According to r2SCAN+rVV10, amorphous Si77Sr23 oxide (remark: a learned potential made the glass; the cells have voids) has a κ_min (Cahill-Pohl, 300 K) of 0.91 W m-1 K-1, a Cahill-Pohl lower limit to the thermal conductivity at high T of 1.0 W m-1 K-1, a speed of sound (longitudinal) of 5.06 km/s and a S-wave velocity of 2.95 km/s. At the r²SCAN level, non-crystalline AlYOx (Al:Y = 53:47) (remark: a learned potential made the glass) shows a static relative permittivity εr of 12.989. At the r2SCAN+rVV10 level, amorphous Zn31Al30In26Ga13 oxide (remark: a learned potential made the glass) shows a specific heat capacity in the harmonic approximation at 500 K of 0.583 J/g·K and a specific heat capacity in the harmonic approximation at 600 K of 0.604 J/g·K. At the r2SCAN+D3 level, non-crystalline Si–Sb–Te–Se (14 at.% Si, 12 at.% Sb, 25.2 at.% Te and 48.8 at.% Se) (remark: a learned potential made the glass) shows an energy of formation per atom of -0.185 eV/atom. According to r2SCAN+rVV10, non-crystalline Ge–Si–Te–Se (50 at.% Ge, 14 at.% Si, 15 at.% Te and 21 at.% Se) (remark: a learned potential made the glass; its conductivities tend to be high) has a κ_min (Cahill-Pohl, 300 K) of 0.44 W m-1 K-1, a Cahill-Pohl lower limit to the thermal conductivity at high T of 0.46 W m-1 K-1, a speed of sound (longitudinal) of 3.40 km/s and a S-wave velocity of 1.93 km/s. According to r2SCAN+rVV10, amorphous Hf52Sc24Si17Al7 oxynitride with 50% N (remark: a learned potential made the glass) has a specific heat capacity in the harmonic approximation at 500 K of 0.404 J/g·K and a specific heat capacity in the harmonic approximation at 600 K of 0.421 J/g·K. According to HSE06, S_O in non-crystalline zirconium-oxygen (33.3 at.% Zr and 66.7 at.% O) (arithmetic mean over sites) (remark: this method failed its lab check; a learned potential made the glass) has an ε(1+/2+) − Ev of 3.26 eV, an Ec − ε(1+/2+) of 1.95 eV, an ε(0/1+) − Ev of 1.97 eV, an Ec − ε(0/1+) of 3.24 eV, an ε(1-/0) − Ev of 4.58 eV and an Ec − ε(1-/0) of 0.63 eV. At the r2SCAN+rVV10 level, non-crystalline Hf-Al-O-N (cation ratio Hf:Al = 80:20, N/(N+O) = 0.48) (remark: a learned potential made the glass) shows a specific heat capacity in the harmonic approximation at 500 K of 0.325 J/g·K and a specific heat capacity in the harmonic approximation at 600 K of 0.337 J/g·K. At the r²SCAN level, holes trapped by the film itself in non-crystalline indium-gallium-zinc-oxygen (14.3 at.% In, 14.3 at.% Ga, 14.3 at.% Zn and 57.1 at.% O) (arithmetic mean over sites) (remark: the same calculation in HSE06 failed its lab check; a learned potential made the glass) shows an ε(1+/2+) − Ev of 0.00 eV, an ε(0/1+) − Ev of -0.07 eV and an ε(0/2+) − Ev of -0.03 eV. At the r2SCAN+rVV10 level, non-crystalline Si-Al-Ca-O-N (cation ratio Si:Al:Ca = 65:30:5, N/(N+O) = 0.52) (remark: a learned potential made the glass) shows a κ_min (Cahill-Pohl, 300 K) of 1.4 W m-1 K-1, a Cahill-Pohl lower limit to the thermal conductivity at high T of 1.9 W m-1 K-1, a speed of sound (longitudinal) of 8.39 km/s and a S-wave velocity of 4.80 km/s. According to r2SCAN+rVV10, amorphous C42H39Si19 at 1.984 g/cm³ (remark: a learned potential made the glass; this method failed its lab check; its conductivities tend to be low) has a 100 K thermal conductivity by the Allen-Feldman (AF) method of 0.288 W m-1 K-1, a 150 K thermal conductivity by the Allen-Feldman (AF) method of 0.431 W m-1 K-1, a 200 K thermal conductivity by the Allen-Feldman (AF) method of 0.536 W m-1 K-1, a 250 K thermal conductivity by the Allen-Feldman (AF) method of 0.614 W m-1 K-1, a 400 K thermal conductivity by the Allen-Feldman (AF) method of 0.746 W m-1 K-1 and a 500 K thermal conductivity by the Allen-Feldman (AF) method of 0.790 W m-1 K-1. At the r2SCAN+rVV10 level, amorphous Si68Mg32 oxynitride with 40% N (remark: a learned potential made the glass) shows a specific heat capacity in the harmonic approximation at 100 K of 0.235 J/g·K, a specific heat capacity in the harmonic approximation at 150 K of 0.402 J/g·K, a specific heat capacity in the harmonic approximation at 200 K of 0.545 J/g·K, a specific heat capacity in the harmonic approximation at 250 K of 0.664 J/g·K, a specific heat capacity in the harmonic approximation at 300 K of 0.762 J/g·K and a specific heat capacity in the harmonic approximation at 400 K of 0.904 J/g·K. At the r2SCAN with HSE06's shift level, non-crystalline Ge–Te–Se (37 at.% Ge, 56 at.% Te and 7 at.% Se) (remark: a learned potential made the glass; this method failed a lab check: Tauc gap, between like materials) shows a computed Eg (Tauc) of 0.530 eV. At the r2SCAN with HSE06's shift level, non-crystalline Ge–Se (33 at.% Ge and 67 at.% Se) (remark: a learned potential made the glass; this method failed a lab check: Tauc gap, between like materials) shows a computed Eg (Tauc) of 1.390 eV. At the r²SCAN level, non-crystalline Hf0.47Al0.25Zr0.16Ta0.12Ox (remark: a learned potential made the glass) shows a static relative permittivity εr of 16.936. At the r2SCAN+rVV10 level, non-crystalline Si-B-O-N (cation ratio Si:B = 91:9, N/(N+O) = 0.24) (remark: a learned potential made the glass) shows a specific heat capacity in the harmonic approximation at 100 K of 0.234 J/g·K, a specific heat capacity in the harmonic approximation at 150 K of 0.386 J/g·K, a specific heat capacity in the harmonic approximation at 200 K of 0.519 J/g·K, a specific heat capacity in the harmonic approximation at 250 K of 0.634 J/g·K, a specific heat capacity in the harmonic approximation at 300 K of 0.731 J/g·K and a specific heat capacity in the harmonic approximation at 400 K of 0.881 J/g·K.